Calculations on a complex of one oxygen vacancy and 2 hydrogen atoms near the interface of Al2O3 on Ge(001) (0.4 Å inside the amorphous Al2O3 layer from interface 1, the top (001) Ge face) with r2SCAN (remark: one site in one model; shallow levels aren't counted; the passivant doesn't stay bonded at the defect) yield a stable charge across the gap of Ge of 0.00 e.